First-principles data

## anatase TiO2 (I41/amd), F on O's site next to N on O's site, charge 0, atom: Ti with 4 O at 1.82 to 2.09 Å, 1 N at 1.91 Å and 1 F at 2.08 Å, 1.9 Å from the defect
r2SCAN results
Ti Bader charge q (ground state): 2.25 e
Bader charge difference Δq of Ti (defective minus pristine crystal): -0.08 e

## bare C54-TiSi2(001), surface Ti atom (bonded to 8 Si, and to F of the adsorbate; 0.1 Å above the adsorbate-free surface's top heavy atom; one of 3 alike) beside reacted ClF3 (split into Cl (on Ti) and 3 × F (on Ti)), coverage 0.64 per nm²
r²SCAN on r²SCAN+rVV10 geometries results
remark: the thin slab distorts; the surface is metastable, as it has a lower form; other products may be lower
ground-state QTAIM charge of Ti: 1.51 e
Bader charge on Ti in the core-hole state, including the charge of the hole: 1.11 e